Task: estimate the DFT (r2SCAN) result for TmPdSn [P-62m].
Answer: interband ε2 (0.5 eV) 17, interband ε2 (0.75 eV) 8.4, interband ε2 (1 eV) 19, interband ε2 (1.25 eV) 33, interband ε2 (1.5 eV) 35 and interband ε2 (2 eV) 17

Q: What does DFT (r2SCAN) give for TiIrAu [Cmcm]?
A: The interband ε2 (3 eV) is 26 and the interband ε2 (5 eV) is 10.

Task: estimate the DFT (r2SCAN) result for Au7Zn3Ga [C2/m].
Answer: interband ε2 (0.5 eV) 95, interband ε2 (0.75 eV) 72, interband ε2 (1 eV) 46, interband ε2 (1.25 eV) 37, interband ε2 (1.5 eV) 28 and interband ε2 (2 eV) 15

Task: estimate the DFT (r2SCAN) result for MoRhPd2 [P4mm].
Answer: interband ε2 (3 eV) 20 and interband ε2 (5 eV) 6.8

Task: estimate the DFT (r2SCAN) result for Pd2P [Pnma].
Answer: interband ε2 (0.5 eV) 64, interband ε2 (0.75 eV) 40, interband ε2 (1 eV) 29, interband ε2 (1.25 eV) 24, interband ε2 (1.5 eV) 22 and interband ε2 (2 eV) 19

Q: What does DFT (r2SCAN) give for Y2TaRu5Si2 [P4/mbm]?
A: The interband ε2 (3 eV) is 21 and the interband ε2 (5 eV) is 14.

Q: What does DFT (r2SCAN) give for TaPd2Zn [P4/mmm]?
A: The interband ε2 (0.5 eV) is 30, the interband ε2 (0.75 eV) is 34, the interband ε2 (1 eV) is 34, the interband ε2 (1.25 eV) is 31, the interband ε2 (1.5 eV) is 29 and the interband ε2 (2 eV) is 18.

Q: What does r2SCAN+rVV10 give for ordered W0.5Mo0.5TeS [P-6m2]?
A: The interband ε2 (3 eV) is 13 and the interband ε2 (5 eV) is 13.